DFT (r2SCAN) run on Mg₂MnN₃ (Cmc2₁, #36) finished: total magnetic moment per atom = 0.0 Bohr magnetons per atom
r2SCAN+rVV10 run on TiSnO₃ (I4/m, #87) finished: calculated lowest direct bandgap including spin-orbit interaction = 1.41 eV
DFT (r2SCAN) run on Mg4Pt7Ge6 (Im-3m) finished: L* value = 79, a* = 2, CIELAB yellow-blue coordinate b* = 0.00, CIELAB chroma = 2
DFT (r2SCAN) run on SrSc4Pd5 (P4/mmm) finished: ε2^inter(3 eV) = 5.2, ε2^inter(5 eV) = 12